Computed values

MoH2Cl3 → MoHCl3 + H (gas phase) was studied in r2SCAN-D4//ωB97X-D3(BJ) (remark: not checked against measurements), where its bond dissociation energy at 0 K equals 1.89 eV.